[B2GP-PLYP-D3(BJ)//ωB97X-D3(BJ)] gaseous Mo(CO)5, name: pentacarbonylmolybdenum (remark: this method's mean absolute error is over its lab check's limit): adiabatic EA = 1.96 eV
[RPBE//rev-vdW-DF2] HCOOH* → COOH* + H*, Ir(111), 2.5 Me-amd nm⁻² precoverage, 1.61 nm² cell, Me-amd: N,N'-dimethylacetamidinate (remark: any barrier to entering the layer is left out): ETS relative to the gas-phase reactant = 0.63 eV